r2SCAN run on F6PaTl (space group #10) finished: magnetic moment = 0.00 μB per atom